Computed values

GAM gives PbCd4Se5 (Imm2) a me* of 0.84 m₀. LDA predicts that NaLiCdO2 (C2/m) has a me* of 0.30 m₀. LDA gives ZnAt2 (P4_2/nmc) a me* of 0.12 m₀. HSE gives In5AsSb4 (Cm) (remark: doubtful: the gap is so narrow that the bands may be inverted) a me* of 0.01 m₀. GGA-PBEsol predicts that Mg4MnSe2Te3 (Imm2) (remark: not the ground state) has a me* of 3.28 m₀. HISS gives In2Sb2TeSe5 (Pm) a me* of 0.16 m₀. r²SCAN gives LaNbS4 (C2/c) a me* of 0.53 m₀. LDA gives ZnGePAs (Cc) a me* of 0.05 m₀. r²SCAN predicts that Sn4SSeTe2 (Pm) has a me* of 0.23 m₀. GGA-PBEsol predicts that LuInOSe2 (P4/nmm) has a me* of 0.12 m₀. r²SCAN predicts that BeGeSb2 (I-42d) (remark: doubtful: the gap is so narrow that the bands may be inverted) has a me* of 0.27 m₀. HSE predicts that Ca3MgPAsI2 (Pm) has a me* of 0.43 m₀. GGA-PBEsol gives Cs2KRbTe2 (P-4m2) a me* of 0.31 m₀. r²SCAN predicts that BiAuTe2 (R-3m) has a me* of 0.20 m₀. LDA predicts that RbCa4P2As (P4/mmm) has a me* of 0.49 m₀. mBEEF predicts that LiMgTlF4 (I4mm) has a me* of 0.64 m₀. r²SCAN predicts that AlB2P2As (I-4m2) (remark: doubtful) has a me* of 0.35 m₀. GGA-PBEsol predicts that AlNbO4 (Cmmm) has a me* of 0.84 m₀. r²SCAN gives Ga2AlP2As (Cm) (remark: doubtful) a me* of 0.35 m₀. WC gives SrO3 (Aea2) a me* of 1.27 m₀. LDA gives Ca2CdTe3 (P-3m1) a me* of 0.34 m₀. PBEsol+D3(BJ) gives BaMgB2O5 (C2) a me* of 0.51 m₀. r²SCAN predicts that Na2InSbBr6 (R3) has a me* of 0.97 m₀. MS-B86bl gives Sr3Sc2O6 (I4/mmm) a me* of 1.32 m₀.